DFT results

According to PBEsol, RuAsTe in P2₁/c (shear strain of +3.6% between the [100] and [010] directions) has a softest optical mode frequency at q = 0 (negative if unstable) of 95.87 cm^-1. At the v2-sregTM level, InSbS3 in C2/m (+1% biaxial strain in the (100) plane, other dimensions held) shows a calculated band gap of 1.23 eV. At the rVV10 level, Al₂CdZnCl₈ in P1 shows a formation energy per atom of -1.49 eV per atom. According to r²SCAN, Ca₂SrBaO₄ in Cmmm has an atomic volume of 16.7 A^3/atom. According to optPBE-vdW, NiPt₂Sc in P4/mmm has a softest optical mode frequency at q = 0 (negative if unstable) of 101.7 cm^-1. According to HSE06, ZnCo₄Nb₃ in R3̄m has a net magnetization of 0.67 μ_B/atom. At the PBEsol level, Hg₂Li₂TeSe in C2/m (remark: without LO-TO splitting) shows an ω_max(Γ) of 397 cm^-1. At the r2SCAN+rVV10 level, MoWTeSe₃ in Pm shows an atomic volume of 22.0 A^3/atom. According to B1WC, InS in R-3m (-3% biaxial strain in the (0001) plane) has a calculated band gap of 2.19 eV. Measurements on unstrained InS (orthorhombic, Pnnm) find a band gap of 1.9 eV. According to PBEsol, Cu₃SbTe₄ in C2/m has an atomic volume of 22.8 A^3/atom. According to HSE06, PdKCsGe₂ in P6̄m2 (remark: without LO-TO splitting) has an ω_max(Γ) of 399 cm^-1. At the HSE06 level, SnNa₂GeTe₄ in Fmm2 (remark: doubtful) shows a hole eff. mass (directional harmonic avg.) of 0.242 mₑ. At the HSE06 level, CdMgS₂ in P4̄m2 (biaxially strained by -3.6% in the (001) plane, cell otherwise fixed) shows a calculated band gap of 3.25 eV. According to HSE06, PtNiTi₂Ge₂ in P4̄m2 has a calculated band gap of 0.62 eV. According to HSE06, Sn6SeTe5 in C2/m (on the lattice of Pb6SeTe5) has a calculated smallest direct gap of 0.399 eV. At the PBEsol level, ScCaAgF₆ in P3 shows a stiffness matrix element C33 of 159.4 GPa, a stiffness matrix element C44 of 46.08 GPa, a ν_VRH of 0.337, a polycrystalline P-wave velocity of 5.604 km/s, a S-wave velocity of the polycrystalline material of 2.778 km/s and a Debye temperature from elastic constants of 410.6 K.